decomposition of surface-bound HCOOH to surface-bound CHOH and O on Rh(111) with 3.0 coadsorbed PF3 per nm², 1.01 nm² cell by rev-vdW-DF2 (remark: this method missed its lab check on clean surfaces' barriers; the barrier may be too high, as the path starts above the reactants' lowest state; any barrier to entering the layer is left out) => apparent activation energy relative to the gas-phase reactant 0.22 eV
m-HfO2(-111) chlorinated to 9.2 Cl per nm², reaction Hf(CH3COO)* + Cl* + CH3COOH(g) → Hf(CH3COO)2* + HCl(g) at a top Hf atom (originally bonded to 4 O and 3 Cl), 1.31 nm² cell by HSE06-D3(BJ)//r2SCAN+rVV10 (remark: not checked against measurements; includes the strain of a crowded layer; may include a rearrangement of the surface) => energy change on ligand uptake -0.56 eV
Ta (tantalum) in No. 229, migration of the Pd(Ta)–V(Ta) pair, path: the lowest for long-range travel by GGA-PBEsol (remark: this method missed its lab check) => migration barrier at a hydrostatic volumetric strain of -1.5% 1.446 eV, migration barrier at a hydrostatic volumetric strain of +1.5% 1.377 eV, lowest migration barrier over all orientations under -2% biaxial strain in the (110) plane 1.387 eV, lowest migration barrier over all orientations under +2% biaxial strain in the (110) plane 1.297 eV, migration energy at -1% strain under uniaxial stress along [100], most favorable orientation 1.422 eV, migration energy at +1% strain under uniaxial stress along [100], most favorable orientation 1.414 eV
a-SiO2 (4.1 OH/nm²), band of the antisymmetric deformation of CH3 bonded to O (4 modes per cell) at the reacting site after the step O-H* + O-Hf(OMe)3* → (O)2Hf(OMe)2* + MeOH (earlier: Hf(OMe)4 monomer binds at O-H and loses OMe as MeOH), 1.5 nm² cell by GGA-PBEsol (remark: not checked against measurements; one small patch, and a learned potential made the glass; the product may have lower forms; rough, from few k-points) => IR intensity per cell summed over both in-plane directions 15 km/mol
ordered Ga0.875Al0.125As in No. 216, C(Ga) defect, an ordered alloy, on the 4a site with 4 As neighbours at a mean 2.46 Å by HSE06 hybrid DFT (remark: a further charge may be stable; this method missed its lab check) => highest stable charge state 1 e, lowest stable defect charge state -1 e
gas-phase conversion of GeH2Cl2 to GeH3Cl via protonolysis by H2 with release of HCl by ωB97X-D3(BJ) => entropy of reaction at 298 K and 1 bar 19.7 J/(mol K), vibrational zero-point term in Δ_rH 6.9 kJ mol⁻¹
aqueous cleavage of the Sn-O bond of Sn(CH3)(OH)2-OSn(OH)2CH3 (a cluster model of a tin-oxo resist) by F⁻, 3 further explicit waters, etchant at 1 mol/L, a path on which the metal first binds the new group by ωB97M-V/C-PCM//B3LYP-D4 (remark: this method missed its lab check; the metal has fewer neighbors than in many solids, so may react far more easily than its film; the metal may hold too few waters; ωB97M-V's barriers on metals are below measured ones; forms with a further bridge, which can be much lower, were left out) => log10(k_Eyring/s⁻¹) per bond at 25 °C with 1 mol/L etchant 6.0
H3PO4-mediated Ga–N bond scission in the GaN model cluster Ga(NH2)2(NH3)-NHGa(NH2)2(NH3) in water, 3 further explicit waters, etchant at 1 mol/L, a path on which the metal first binds the new group by ωB97M-V/C-PCM//B3LYP-D4 (remark: this method missed its lab check; the metal has fewer neighbors than in many solids, so may react far more easily than its film; the metal may hold too few waters; ωB97M-V's barriers on metals are below measured ones; forms with a further bridge, which can be much lower, were left out) => activation free energy at 25 °C (largest rise from the reactants or any earlier minimum) 38.7 kJ mol⁻¹, log10(k_Eyring/s⁻¹) per bond at 25 °C with 1 mol/L etchant 6.0
a-InZnO (In:Zn = 2:1), O atom (bonded to 2 In and 2 Zn; 3.35 Å from the defect) at interstitial H (charge +1; as a hydroxyl; nearest metals In at 2.6 Å, In at 2.7 Å, In at 2.7 Å, Zn at 2.8 Å and In at 2.9 Å) by LAK on r2SCAN geometries (remark: such values missed their lab check; a learned potential made the glass; includes a lasting rearrangement of the glass) => NQCC C_Q for ¹⁷O 3.16 MHz
CF3CCHC(CF2)O adsorbed on the Al/Cu-terminated (101) surface of θ-CuAl2 by optB88-vdW//rev-vdW-DF2 (remark: the same calculation in rev-vdW-DF2 missed its lab check) => ΔE_f [H2O(g)/CH4(g)/HF(g)/H2(g) reference] 7.62 eV
a-GaZnO (Ga:Zn = 1:2), Zn atom (bonded to 5 O; 2.96 Å from the defect) at an O vacancy holding one H (charge -1; as H on metal; the missing O was bonded to 1 Ga and 2 Zn; nearest metals Zn at 1.5 Å, Ga at 1.6 Å, Zn at 1.9 Å, Ga at 3.2 Å and Zn at 3.2 Å) by LAK on r2SCAN geometries (remark: such values missed their lab check; a learned potential made the glass; metals trap two of the electrons, and in HSE06 such forms are almost never as stable as charge +1) => ⁶⁷Zn quadrupole coupling constant (C_Q) -16.7 MHz
VN (vanadium nitride) in No. 187, vacancy-assisted Pd migration, on V's site, paired with a vacancy of V by optB86b-vdW on r2SCAN geometries (remark: not checked against measurements; a structure wasn't relaxed in its final electronic state) => impurity–vacancy binding energy (positive if attractive) 0.75 eV
single P adatom on one-layer WS2 by HSE06+D3(BJ)//r2SCAN+rVV10 (remark: not checked against measurements) => atomic adsorption energy with respect to the isolated atom (negative means binding) -0.686 eV
bond cleavage in NH3* to yield NH2* and H* on Ir(211) with an acetylacetonate adlayer of 1.6 ligands nm⁻², 1.82 nm² cell, acac: acetylacetonate by rev-vdW-DF2 (remark: the layer has a lower arrangement that the search missed; counts from the reactant's rearranged layer; the search may have missed a lower arrangement of the layer) => d(N–H) at the transition state for the bond being cleaved 1.41 Å, absolute value of the transition-state imaginary frequency, frozen slab 1142 cm-1, total net Bader charge of the adsorbed species in the TS geometry -0.01 e, ΔZPE‡ (forward) -0.19 eV
a-GaZnO (Ga:Zn = 1:1), O atom (bonded to 1 Ga and 3 Zn; to 4 Zn without the defect; 2.40 Å from the defect) at an O vacancy (charge +2; the missing O was bonded to 2 Ga and 2 Zn; nearest metals Ga at 1.9 Å, Zn at 2.2 Å, Zn at 2.3 Å, Ga at 3.3 Å and Zn at 3.6 Å) by r2SCAN meta-GGA (remark: not checked against measurements; a learned potential made the glass; includes a lasting rearrangement of the glass; without the cell's charged background, about 0.2 eV higher per unit of positive charge; with the core hole its sign may differ) => initial-state contribution to the O 1s binding energy shift from the average over O atoms in the defect-free film 0.48 eV, initial-state contribution to the O 1s binding energy shift, referenced to the same atom with no defect present 0.73 eV
one extra Mo atom in a BPSG network with three B and two P to every 14 Si, charge +3, Fermi level at mid-gap, mean over cells' lowest sites by r2SCAN meta-GGA (remark: not checked against measurements; the glass is a bond-switching model) => solution energy with respect to elemental bulk Mo 6.72 eV, solution energy relative to an isolated Mo atom 1.10 eV
rutile GeO2 in P42/mnm, Fe on Ge's site, charge 0, spin 1, about D2h symmetry, nucleus: O with 3 Ge at 1.87 to 1.91 Å, 3.45 Å from the atom with the most spin, mean of 4 alike by r2SCAN on HSE06 geometries (remark: in a test radical the isotropic part was over 25% off the all-electron value) => isotropic ¹⁷O hyperfine constant A_iso -1.15 MHz, ¹⁷O dipolar hyperfine coupling T (A∥ = a_iso + 2T) -0.40 MHz
barium-doped Hf0.75Zr0.25O2 in the polar Pca2_1 phase, Ba on 6.25% of cation sites with compensating V_O on 3.12% of O sites, stress-free, one quasi-random Hf23Zr7Ba2O62 cell by GGA-PBEsol (remark: not checked against measurements) => cell length a 5.280 Å, lattice parameter b 5.024 Å, lattice constant c 5.108 Å
rutile (titanium dioxide), substitutional vanadium impurity at the Ti site, charge 0, spin 1/2, about C2v symmetry, nucleus: V with 6 O at 1.73 to 2.16 Å, part of the defect and with the most spin by DD-PBE0 on HSE06 geometries (remark: not checked against measurements; its structure isn't quite that of the measured centre) => ⁵¹V quadrupolar coupling constant -7.36 MHz
the reaction Si2H6* → 2 SiH3* on Co/Si-terminated CoSi(100) precovered with 0.6 iPr-dad per nm², 1.56 nm² cell, iPr-dad: 1,4-diisopropyl-1,4-diazabutadiene by RPBE//rev-vdW-DF2 (remark: not checked against measurements; it may split as it lands) => reaction energy for separately adsorbed reactants and products -0.28 eV
zinc blende ZnS, Co diffusing interstitially, path: the lowest for long-range travel, charge +1 by GGA-PBEsol (remark: not checked against measurements) => lowest principal component of the activation elastic dipole tensor, transition state minus the orientation average of the ground state (positive if the crystal expands) 2.5 eV, second-largest eigenvalue of the migration dipole tensor P_sad − ⟨P_gs⟩, ground state averaged over its orientations, positive sign for dilation 3.4 eV, highest principal value of the activation elastic dipole tensor (saddle point minus orientation-averaged ground state, positive for expansion) 3.9 eV
H interstitial close to the Ge(110)/GeO2 interface, 1.8 Å into the amorphous GeO2 from interface 2, bonded to 1 O at charge +1, bonded to 1 O at charge -1 by HSE06 hybrid DFT (remark: one site in one model; the H stays a proton, with its electrons on the stack's own atoms) => M_tot (spin) for charge state -1 0.00 μ_B, closest-neighbor bond length of the H atom, to O, charge state -1 0.975 Å, intrinsic atomic orbital (IAO) partial charge of H in charge state -1 0.34 e
a-GaZnO (Ga:Zn = 1:5), Zn atom (neighbours O at 1.94, 1.94 and 2.05 Å; H at 1.62 Å; nearest metal Zn at 2.93 Å; 1.62 Å from the defect) at an O vacancy holding one H (charge -1; as H on metal; the missing O was bonded to 5 Zn; nearest metals Zn at 2.0 Å, Zn at 2.0 Å, Zn at 2.2 Å, Zn at 2.4 Å and Zn at 2.5 Å) by r2SCAN meta-GGA (remark: such values missed their lab check; a learned potential made the glass; it may ionize in a larger cell; metals trap two of the electrons, and in HSE06 such forms are almost never as stable as charge +1) => ⁶⁷Zn quadrupole coupling constant (C_Q) 20.0 MHz, asymmetry parameter η of the electric field gradient tensor 0.36
aqueous [Al(C6H4O2)3]³⁻, octahedral, singlet, ligand bound by 6 phenolic O; ligand, in any protonation state: catecholate by B3LYP-D4/C-PCM with no outer waters => zero point energy E_ZP 685.9 kJ mol⁻¹, number of atoms coordinated to Al 6
Si–H bond of SiH2(GeH3)–H, a SiGe cluster model, cleaved by acid hydrolysis with H3O⁺ in water, 3 further explicit waters, etchant at 1 mol/L, direct path with no adduct by DLPNO-CCSD(T)/CBS//B3LYP-D4 plus ωB97M-V/SMD solvation (remark: this method missed its lab check; probably too high, as the hydronium must stay beside the bond) => activation free energy at 25 °C (largest rise from the reactants or any earlier minimum) 141.7 kJ mol⁻¹, log10(k_Eyring/s⁻¹) per bond at 25 °C with 1 mol/L etchant -12.0
reaction HfH(NH2)CpCl2* → HfH(NH2)Cl2* + (Cp)* on Hf/N-terminated HfN(100) by optB88-vdW//rev-vdW-DF2 (remark: this method puts whole depositions too far uphill) => reaction energy for separately adsorbed reactants and products -0.31 eV
the transition state of the gas-phase oxidative addition Mo(EtCp)2 + NH3 → MoH(EtCp)2(NH2), singlet path by ωB97X-D3(BJ) => magnitude of the imaginary wavenumber 1249 cm-1, sum of Hirshfeld atomic charges Σq over the fragment from reactant 1 0.15 e
non-crystalline In–Ga–Zn oxide with [In]:[Ga]:[Zn] = 3:2:1, In atom (bonded to 4 O and 1 H; to 6 O without the defect; 1.88 Å from the defect) at an O vacancy holding two H (charge 0; as two H on metals; the missing O was bonded to 3 In and 1 Ga; nearest metals In at 2.1 Å, Ga at 2.2 Å, In at 2.4 Å, In at 2.4 Å and Ga at 3.7 Å) by HSE06 on r2SCAN geometries (remark: such values missed their lab check, which had only other elements; a learned potential made the glass) => ¹¹⁵In quadrupolar coupling constant C_Q 357 MHz
alpha-Al2O3 in R-3c, Rh on Al's site, charge -2, spin 1, about C3 symmetry, nucleus: O with 3 Al at 1.78 to 1.91 Å and 1 Rh at 2.27 Å, 2.27 Å from the atom with the most spin, mean of 3 alike by DD-PBE0 on HSE06 geometries => isotropic ¹⁷O hyperfine constant A_iso -31.5 MHz, ¹⁷O dipolar hyperfine coupling T (A∥ = a_iso + 2T) -5.39 MHz, ¹⁷O quadrupole coupling constant 2.53 MHz, site spin magnetisation (Voronoi-cell integration) 0.061 electrons
substrate-free (100) slab of 6 cation planes cut from body-centered tetragonal ZnO (space group P42/mnm), indexed on a 5.5 × 5.5 × 3.3 Å cell, 2×1 cell, with 2 H2O taken up on each face per 36 Å² cell by r2SCAN+rVV10 (remark: not checked against measurements; sensitive to the arrangement of H) => magnitude of the vacuum-level step across the film 0.00 eV, ΔIP vs. bare film (bulk VBM reference, mean of both surfaces) -0.43 eV
Br-modified Si(100) (1.7 Br atoms/nm² added to the clean p(2×2) buckled-dimer surface), recoil ejection of Br from the surface, kick along the outward normal to the Br atom, which has 1 Br-Si bond to the surface and is outermost, 1.18 nm² cell at 0 K, one trajectory after a recoil of 4.976 eV by r2SCAN molecular dynamics => increase in potential energy at t = 16 fs 0.78 eV, increase in potential energy at t = 34.28 fs 1.78 eV, increase in potential energy at t = 52.32 fs 2.61 eV, increase in potential energy at t = 80.14 fs 3.45 eV, increase in potential energy at t = 111.94 fs 3.81 eV, increase in potential energy at t = 147.71 fs 3.97 eV
SiH2Cl2* → SiH2Cl* + Cl* over RuSi(110) in the CsCl structure type, Ru/Si-terminated, carrying 16.5 Ru/nm², 0.97 nm² cell by harmonic transition-state theory on rev-vdW-DF2 (remark: this method missed its lab check on clean surfaces' barriers; the surface itself rearranges; the program warned about an electronic state; a lower path, on which other bonds change too, may exist; the path may rise further; only an estimate, as no saddle converged) => log10 of the reactive uptake coefficient per gas-surface collision at T = 300 °C -1.5